Computed values

AuIn (space group Cmmm) was studied in PBEsol, where its density of states within about 0.2 eV of the Fermi level equals 0.367 states/eV per atom. trigonal TiSnTaS6 (space group P3m1) (-1% biaxial strain parallel to (0001)) was studied in PBE+D3(BJ), where its density of states within about 0.2 eV of the Fermi level equals 0.255 states/eV per atom, its energy relative to the unstrained cell equals 2.630 meV/atom and its mean in-plane stress, positive in tension equals -1.914 GPa. SnSSe (space group P63mc) (on the lattice of MoSSe) was studied in r2SCAN+rVV10 (remark: doubtful), where its density of states within about 0.2 eV of the Fermi level equals 0.485 states/eV per atom. monoclinic Sn2SeTe3 (space group Pm) was studied in r2SCAN (remark: doubtful), where its density of states within about 0.2 eV of the Fermi level equals 0.110 states/eV per atom. Within PBE, cubic Gd3CSb (space group Pm-3m) (sheared by +6.75% between the [110] and [001] axes) (remark: doubtful) is found to have a density of states within about 0.2 eV of the Fermi level of 0.891 states/eV per atom and a spin polarisation near the Fermi level of -26.80 %. Within PW91, trigonal WMo3N4 (space group P-3m1) (under biaxial strain of +4.5% in the (0001) plane, other dimensions fixed) is found to have a density of states within about 0.2 eV of the Fermi level of 0.455 states/eV per atom. Within LDA, a 2D sheet of Sc2Sn2S5 (cell parameters taken from Sc2Ge2S5) is found to have a density of states within about 0.2 eV of the Fermi level of 0.135 states/eV per atom. Within LAK, tetragonal Fe2Mn (space group I4/mmm) (-3% strain applied along the [110] axis) is found to have a density of states within about 0.2 eV of the Fermi level of 0.746 states/eV per atom, a mean Fermi velocity of 4.090 10⁵ m/s, a spin polarisation near the Fermi level of -63.42 % and a largest spin moment on one atom of 3.732 μB.